When Fe2Mn (P-3m1) ((0001)-plane biaxial strain: -4.5%) is calculated with GGA-PBEsol, the density of states within about 0.2 eV of the Fermi level is 1.491 states/eV per atom and the mean Fermi velocity is 3.207 10⁵ m/s.
When Te3Zr (P21/m) is calculated with r2SCAN+rVV10, the density of states within about 0.2 eV of the Fermi level is 0.292 states/eV per atom.